DFT results

amorphous 1:1:4 indium-gallium-zinc oxide, Zn atom (bonded to 4 O; 3.84 Å from the defect) at interstitial H (charge -1; as H on metal; nearest metals Zn at 1.6 Å, Zn at 1.8 Å, Zn at 2.7 Å, Zn at 3.0 Å and Ga at 3.1 Å)
functional: LAK on r2SCAN geometries
remark: such values missed their lab check; a learned potential made the glass; usually not the lowest form at this charge
⁶⁷Zn NMR quadrupolar coupling parameter C_Q: -20.0 MHz

gallium zinc oxide (amorphous, 2 Ga per 1 Zn), Zn atom (bonded to 4 O; 2.70 Å from the defect) at an O vacancy holding two H (charge +2; as one H on metal and a hydroxyl; the missing O was bonded to 2 Ga and 1 Zn; nearest metals Ga at 1.7 Å, Zn at 2.0 Å, Ga at 2.5 Å, Zn at 2.9 Å and Ga at 3.1 Å)
functional: HSE06 on r2SCAN geometries
remark: such values missed their lab check; a learned potential made the glass; includes a lasting rearrangement of the glass
⁶⁷Zn NMR quadrupolar coupling parameter C_Q: 21.9 MHz

amorphous 2:1:2 indium-gallium-zinc oxide, Zn atom (neighbours O at 1.87, 1.94 and 2.01 Å; H at 1.62 Å; nearest metal Zn at 2.70 Å; 1.62 Å from the defect) at an O vacancy holding two H (charge 0; as two H on metals; the missing O was bonded to 2 In and 1 Zn; nearest metals Zn at 2.0 Å, In at 2.1 Å, Zn at 2.9 Å, In at 3.1 Å and Zn at 3.4 Å)
functional: HSE06 on r2SCAN geometries
remark: such values missed their lab check; a learned potential made the glass; includes a lasting rearrangement of the glass
⁶⁷Zn NMR quadrupolar coupling parameter C_Q: 12.7 MHz
EFG asymmetry parameter η: 0.23

amorphous 2:3:1 indium-gallium-zinc oxide, Zn atom (bonded to 4 O; to 5 O without the defect; 3.92 Å from the defect) at interstitial H (charge -1; as H on metal; nearest metals Ga at 1.9 Å, In at 1.9 Å, Ga at 3.0 Å, Ga at 3.2 Å and Ga at 3.3 Å)
functional: HSE06 on r2SCAN geometries
remark: such values missed their lab check; a learned potential made the glass; usually not the lowest form at this charge
⁶⁷Zn NMR quadrupolar coupling parameter C_Q: -24.2 MHz